First-principles data

amorphous InGaZnO4 (cooled at 3 K/ps), Ga atom (neighbours O at 1.81, 1.84 and 1.92 Å; H at 1.64 Å; nearest metal Zn at 3.05 Å; 1.64 Å from the defect) at an O vacancy holding two H (charge 0; as two H on metals; the missing O was bonded to 1 In, 1 Ga and 2 Zn; nearest metals Ga at 1.9 Å, Zn at 2.2 Å, In at 2.4 Å, Zn at 2.5 Å and Ga at 3.5 Å); r2SCAN (remark: such values missed their lab check; a learned potential made the glass); C_Q (e²qQ/h) of ⁷¹Ga: -15.0 MHz; quadrupole asymmetry parameter η: 0.28